ordered GaAs0.2Sb0.8 in I-4 by GGA-PBEsol (remark: without LO-TO splitting) => highest zone-center phonon 241 cm⁻¹
Zr2W3Cr in R-3m by PET-OMat-S (machine-learned potential) (remark: without LO-TO splitting) => highest zone-center phonon 300 cm⁻¹
BeNi2Si in P4/mmm by PET-OMat-S (machine-learned potential) (remark: without LO-TO splitting) => highest zone-center phonon 425 cm⁻¹
MnFe3 in R-3m by MEAM (force field) (remark: without LO-TO splitting) => highest zone-center phonon 277 cm⁻¹